Computed values

Crystal; Space group; Case; Functional; Remark; Result
tetragonal RbLiCdS2; I-4m2; -; DFT-PBEsol; -; static relative permittivity 11
Co2NiCdN; P4/mmm; -; DFT (LDA); -; "density of states N(E) averaged over approximately EF ± 0.2 eV 1.144 states/eV per atom; DOS spin polarization near EF -43.98 %; largest atomic spin magnetic moment 0.873 μ_B"
ZrTiAg; I4mm; -1% uniaxial strain along [100]; DFT (r2SCAN); without LO-TO splitting; highest Γ-point phonon frequency 249 1/cm
Ca3PBr3; Pm-3m; -1% uniaxial strain along [001]; HSEsol; -; calculated energy band gap 2.5 eV
TiNbC; R3m; -; DFT-PBEsol; -; "c13 115.4 GPa; c33 273.9 GPa; c44 10.88 GPa; isotropically averaged Drude plasma energy 4.445 eV; intraband plasma frequency ωp (E ∥ ab) 4.273 eV; c-axis unscreened plasma energy 4.768 eV"
tetragonal Ba2Mg2As2O; I4/mmm; -; DFT-PBEsol; -; bulk modulus K 45 GPa
monoclinic OsTlOCl4; C2/m; biaxially strained by +1% in the (100) plane; r2SCAN+rVV10; -; "a 11.77 Å; lattice constant b 3.719 Å; unit-cell edge length c 7.370 Å; calculated density 6.029 g/cm3; mean nearest-neighbour (NN) spacing 2.317 Å; distance from osmium to the closest atom in its first coordination shell 1.859 Å"
orthorhombic Zr3AgAu5Al3; Imm2; -; optB88-vdW; -; density of states N(E) averaged over approximately EF ± 0.4 eV 0.373 states/eV per atom